DFT results

Compound	Case	Method	Remark	Result
a-HfO2 with an OH site density of 6.7 sites/nm²	reaction FC6H4NH2* → FC6H4NH2 at a full inhibitor layer of FC6H4NH2 (bound by FC6H4NH2 + OH* → C6H5NF* + H2O; 3.3 per nm²), surface cell area 1.19 nm²	r²SCAN+rVV10	this method missed its lab check on layers' densities and losses; one patch of a glass that a learned potential made; the saddle may be that of another motion	activation energy barrier 0.43 eV
Ru(0001) slab carrying a complete H adlayer in the fcc hollows	reaction RuCp2 → C10H9Ru* + H* (by C-H scission; RuCp2 = bis(cyclopentadienyl)ruthenium), surface cell area 1.01 nm²	optB88-vdW//r²SCAN+rVV10	r2SCAN+rVV10 missed its lab check on barriers	activation energy E_a referenced to the adsorbed state 1.59 eV; transition-state energy relative to the separated reactants 0.92 eV
H-covered Si0.5Ge0.5(100)-(2×1) in which both atoms of every dimer carry one H each	reaction Si-H* + Ru(dmbd)(CO)3 → Si-Ru(CO)3(dmbd·H)* (Ru(dmbd)(CO)3 = tricarbonyl(2,3-dimethylbutadiene)ruthenium), surface cell area 1.22 nm²	rev-vdW-DF2//r²SCAN+rVV10	r2SCAN+rVV10 missed its lab check on barriers; one random arrangement of the alloy; the saddle may be that of another motion	activation energy E_a referenced to the adsorbed state 1.38 eV; transition-state energy relative to the separated reactants 0.87 eV
methylated amorphous SiO2 (a model of SiOCH), with 2.8 Si-CH3 and 1.4 OH per nm², carrying the product of O-H* + CoCp2 → O-Co(C5H5)* + CpH	reaction Co(C5H5)* + H2 → CoH* + CpH, surface cell area 1.45 nm²	optB88-vdW//r²SCAN+rVV10	not checked against measurements; a spin crossing wasn't calculated; one patch of a glass that a learned potential made; the precursor's own reaction is doubtful; the slab may have a lower form	activation energy E_a referenced to the adsorbed state 0.70 eV; transition-state energy relative to the separated reactants 0.06 eV
bare TiN(100) slab	reaction Y(MeCp)3 → C18H20Y* + H* (by C-H scission, on the surface's metal atoms; Y(MeCp)3 = tris(methylcyclopentadienyl)yttrium) at a full inhibitor layer of butanethiol (bound by BuSH → C4H9S* + ½ H2; 5.6 per nm²), surface cell area 1.78 nm²	rev-vdW-DF2//r²SCAN+rVV10	not checked against measurements; from a constrained structure, not a true saddle; its electronic state is in doubt; the inhibitors move aside, over an unknown barrier; the reference layer relaxed to a lower form	activation energy E_a referenced to the adsorbed state 5.64 eV
amorphous Al2O3 with 7.2 OH per nm²	reaction C11H19O2* + H2 → Hthd + H* at a full inhibitor layer of 2,2,6,6-tetramethyl-3,5-heptanedione (enol) (bound by Hthd + OH* → C11H19O2* + H2O; 1.8 per nm²), 1.11 nm² cell	r²SCAN+rVV10	this method missed its lab check on layers' densities and losses; a higher saddle may lie on the way; crowded by its periodic images; one patch of a glass that a learned potential made; the slab has a lower form	activation energy E_a referenced to the adsorbed state 1.92 eV; transition-state energy relative to the separated reactants 1.81 eV
clean copper (111) surface	reaction Ru(PhEt)(Et-chd) → Ru(PhEt)* + Et-chd* (Ru(PhEt)(Et-chd) = (1-ethyl-1,4-cyclohexadiene)(ethylbenzene)ruthenium), surface cell area 1.48 nm²	r²SCAN+rVV10	this method missed its lab check on barriers; a higher saddle may lie on the way; its electronic state is in doubt; the path was followed in a higher electronic state; the saddle covers only part of the step; the saddle may be that of another motion	activation energy E_a referenced to the adsorbed state 1.01 eV; transition-state energy relative to the separated reactants -0.28 eV
OH-passivated 4H-SiC(0001) (one Si–OH bond per topmost Si)	reaction O-H* + Hf(MeCp)2Me(OMe) → O-Hf(MeCp)2(OMe)* + CH4 (Hf(MeCp)2Me(OMe) = methoxo(methyl)bis(methylcyclopentadienyl)hafnium), surface cell area 0.98 nm²	optB88-vdW//r²SCAN+rVV10	r2SCAN+rVV10 missed its lab check on barriers; on the hexagonally stacked one of this polytype's two terraces; the saddle may be that of another motion	activation energy E_a referenced to the adsorbed state 1.10 eV; transition-state energy relative to the separated reactants 0.07 eV
clean molybdenum (110) surface	reaction C4H11OSi* → CH3* + C3H8OSi* at a full inhibitor layer of methoxytrimethylsilane (bound by SiMe3(OMe) → SiC4H11O* + ½ H2; 2.6 per nm²), surface cell area 1.54 nm²	r²SCAN+rVV10	this method missed its lab check on layers' densities and losses; a higher saddle may lie on the way; other bonds change too	activation energy barrier 0.74 eV
disordered RuO2 layer on Ru(0001), with 3.8 OH per nm² (a model of ruthenium's native oxide)	reaction O-H* + HfCpCl3 → O-HfCl3* + CpH (HfCpCl3 = trichloro(cyclopentadienyl)hafnium), 1.57 nm² cell	r²SCAN+rVV10	this method missed its lab check on barriers; a structure isn't fully relaxed; includes a change of the surface's moments; one patch of a glass that a learned potential made	activation energy E_a referenced to the adsorbed state 1.13 eV
Cu2O(100) with 5.6 bridging OH per nm² (a model of copper's native oxide), carrying the product of Ru(C6H6)(chd) → C12H13Ru* + H* (by C-H scission, and then H2O leaves to the gas, taking the surface's OH with it)	reaction Ru(chd)(C6H5)* + H2 → RuH(C6H5)(chd·H)*, surface cell area 1.43 nm²	optB88-vdW//r²SCAN+rVV10	not checked against measurements; a barrierless path may exist; a lower path may exist; the precursor's own reaction is doubtful	activation energy E_a referenced to the adsorbed state 1.50 eV; transition-state energy relative to the separated reactants 1.38 eV
β-Si3N4(0001) with 6.0 OH and 6.0 NH per nm², carrying the product of O-H* + Ru(PhEt)(Et-chd) → O-Ru(PhEt)(Et-chd·H)*	reaction Ru(PhEt)(Et-chd·H)* + H2 → Ru(Et-chd·H)(H2)* + PhEt (with further changes of bonds), surface cell area 1.50 nm²	optB88-vdW//r²SCAN+rVV10	not checked against measurements; a lower path may exist; from a constrained structure, not a true saddle; the ligand could probably leave far faster unaided; the slab has a lower form	activation energy E_a referenced to the adsorbed state 0.88 eV; transition-state energy relative to the separated reactants 0.75 eV
amorphous Ta2O5 with 4.7 OH/nm² after Mo(cht)(CO)3 → Mo(cht)(CO)2* + CO	reaction Mo(cht)(CO)2* + H2 → MoH(CO)2(cht·H)* (with further changes of bonds), surface cell area 1.27 nm²	rev-vdW-DF2//r²SCAN+rVV10	not checked against measurements; a higher saddle may lie on the way; one patch of a glass that a learned potential made; other bonds change too; the slab has a lower form	activation energy E_a referenced to the adsorbed state 1.62 eV; transition-state energy relative to the separated reactants 1.53 eV
Si(100)-(2×1), with one H on each dimer atom	reaction Si-H* + SnCl4 → Si-SnCl3* + HCl, 1.18 nm² cell	ωB97M-V//r²SCAN+rVV10	r2SCAN+rVV10 missed its lab check on barriers; an approximate top, which may be no true saddle	activation energy E_a referenced to the adsorbed state 1.43 eV; transition-state energy relative to the separated reactants 0.92 eV
bare C54-TiSi2(001)	reaction C4H9S* + H2O → BuSH + OH* at a full inhibitor layer of butanethiol (bound by BuSH → C4H9S* + H*; 5.1 per nm²), 1.57 nm² cell	optB88-vdW//r²SCAN+rVV10	r2SCAN+rVV10 missed its lab check on layers' densities and losses; a higher saddle may lie on the way; the slab has a lower form	activation energy E_a referenced to the adsorbed state 0.45 eV; transition-state energy relative to the separated reactants 0.22 eV
wurtzite CoO(0001) with 5.7 bridging OH per nm² (a model of cobalt's native oxide), carrying the product of MoO2Cl2 → MoO2Cl* + Cl*	reaction MoO2Cl* + H2 → MoHOCl(OH)*, surface cell area 1.40 nm²	HSE06-D3(BJ)//r²SCAN+rVV10	not checked against measurements; other bonds change too	activation energy E_a referenced to the adsorbed state 1.83 eV; transition-state energy relative to the separated reactants 1.97 eV; energy change of reaction from isolated reactants to adsorbed products 0.43 eV